DFT results

Calculations on rock-salt tin monophosphide with DFT-PBEsol yield an a-axis lattice constant of 5.516 Å, a theoretical density of 5.923 g cm⁻³, an average nearest-neighbor distance of 2.758 Å, a shortest Sn–neighbor distance in the first coordination shell of 2.758 Å and a largest Sn–ligand distance in the first coordination shell of 2.758 Å. As measured, it has a = 5.536 Å (NaCl type) and a density of 5.86 g/cm³ (NaCl type, high-pressure phase quenched to ambient, powder X-ray diffraction).
With MACE-MPA-0 (machine-learned potential), we obtain for ordered In0.6Ga0.4 in C2/m, monoclinic (remark: doubtful) a cell volume per atom of 24.0 Å3/atom.
Calculations on GeSiO4 in P21/c (-1% uniaxial strain along [100]) with DFT-PBE yield a cell volume per atom of 8.8 Å3/atom.
Calculations on Zn4TeSeS2 in Cm, monoclinic with DFT (r2SCAN) yield an a-axis lattice constant of 14.78 Å, a unit cell dimension b of 3.993 Å, a lattice parameter c of 6.885 Å, a theoretical density of 4.916 g cm⁻³, an average nearest-neighbor distance of 2.394 Å and an interaxial angle β in the conventional cell of 117.7 degrees.
Calculations on Ru2WTi in P4/mmm, tetragonal with DFT-PBEsol yield a theoretical density of 12.57 g cm⁻³, an average nearest-neighbor distance of 2.625 Å, an a-axis lattice constant of 2.955 Å, a lattice parameter c of 6.563 Å and a mean W-site bond distance (CN = 14) of 2.870 Å.
With r2SCAN+rVV10, we obtain for hexagonal Pd2Ge a density of states within about 0.2 eV of the Fermi energy of 0.229 states/eV per atom.
With TPSS, we obtain for Cr2ZrHf2N5 in R3m, rhombohedral (remark: doubtful: it includes the strain energy of another functional's geometry) an E_f of -1.26 eV atom⁻¹.
With DFT-PBEsol, we obtain for IrScSi3 in I4mm, tetragonal (lattice parameters set to LaIrSi3 values) a density of states within about 0.2 eV of the Fermi energy of 0.314 states/eV per atom.
With SCAN, we obtain for titania in Pnma, orthorhombic a calculated bandgap energy of 3.59 eV. Experimentally, TiO2 (TiO2(B)) has a band gap of 3.0 eV (n-type).
With DFT (r2SCAN), we obtain for In6P2As3Sb in P3m1, trigonal (+2% (0001) biaxial strain) a strain perpendicular to the (0001) plane of -2.015 %.
With GLLB-SC, we obtain for TiSi2C3 in P6_3mc, hexagonal a CBM effective mass of 0.88 m_e.
With vdW-DF, we obtain for Pd3Ag2Au4Sb3 in P3m1, trigonal a density of states within about 0.4 eV of the Fermi energy of 0.492 states/eV per atom.
Calculations on platinum diarsenide in Pnnm, orthorhombic with PET-OMat-S (machine-learned potential) yield a G_VRH of 59.57 GPa, a modulus of elasticity (Hill average) of 155.5 GPa, a Poisson's ratio (Voigt–Reuss–Hill average) of 0.305, a longitudinal sound velocity v_l (polycrystalline) of 4.630 km/s, a polycrystalline transverse sound velocity of 2.453 km/s and a Debye temperature derived from elastic moduli of 304.4 K. In experiments on PtAs2 (Pa-3), the Debye temperature is 325 K (approximate).
With DFT-PBE, we obtain for LaB6 in Pm-3m (at 10 GPa) a calculated bandgap energy of 0.00 eV.
With PBE0@PBE, we obtain for PbMgO2 in P4mm, tetragonal a calculated minimum direct band gap of 3.662 eV.
With DFT-PBEsol, we obtain for orthorhombic perovskite barium titanium oxide a calculated minimum direct band gap of 2.876 eV. When BaTiO3 (P4mm) is measured, the smallest direct gap is 3.05 eV (298 K, optical absorption).
With optB88-vdW, we obtain for a 2D sheet of antimony tritelluride an electron affinity of 4.45 eV.
Calculations on platinum silicide in Pmmn, orthorhombic (lattice parameters set to NiSi values) with DFT (r2SCAN) yield a density of states within about 0.2 eV of the Fermi energy of 0.084 states/eV per atom.
Calculations on SrHo2Ni2P4 in C2/c with DFT-PBE yield an a-axis lattice constant of 11.62 Å, a unit cell dimension b of 9.030 Å, a lattice parameter c of 7.019 Å and an interaxial angle β in the conventional cell of 101.6 degrees.
Calculations on YLuSi2O7 in C2/c, monoclinic with DFT (r2SCAN) yield a mean Y-site bond distance (CN = 6) of 2.260 Å.
Calculations on CrMoC2Se2 in P2/m, monoclinic with DFT-PBE yield a density of states within about 0.2 eV of the Fermi energy of 0.460 states/eV per atom.
With LDA+U, we obtain for CaMgZn4As4 in P2/m (-2.4% biaxial strain in the (001) plane) a strain energy of 10.65 meV/atom and an average in-plane normal stress (+ tensile, − compressive) of -3.735 GPa.
Calculations on CrKSSe in R3m, rhombohedral with DFT-PBE yield a directionally averaged hole effective mass (harmonic mean) of 2.164 m_e and a max. atomic spin moment m_s of 2.993 μB.
With AM05, we obtain for magnesium hafnate in Pm-3m, cubic a cell volume per atom of 13.3 Å3/atom.